| compound | symmetry | case | theory | cell volume per atom [Å³/atom] |
|---|---|---|---|---|
| monoclinic ordered Cd0.5Zn0.5O | Cm, #8 | P1 order with 54% unlike pairs | r²SCAN | 14 |